DFT results

Calculations on Cd6S2SeTe3 (Cm) (under biaxial strain of +1% in the (001) plane) with Stillinger-Weber (force field) yield an atomic volume of 30.0 Å³ per atom.